Computed values

At the r2SCAN level, a self-trapped electron polaron in Ba(BF4)2 (barium tetrafluoroborate) [C2/m, no. 12] shows a trapping energy of 0.93 eV, a level below conduction band of 2.55 eV and a distortion energy of 1.62 eV. According to r2SCAN, a self-trapped hole in KCaF3 [Pnma] has a trapping energy of 1.85 eV, a level above valence band of 4.84 eV and a distortion energy of 2.99 eV. At the r2SCAN level, a hole trapped by its own lattice distortion in CuInMg2S4 [I-42m, no. 121] shows a trapping energy of 0.06 eV. According to r2SCAN+rVV10, a self-trapped hole in SbAsO4 [P21/m] has a trapping energy of 0.35 eV, a level above valence band of 1.23 eV, a distortion energy of 0.88 eV and a hopping barrier of 0.14 eV.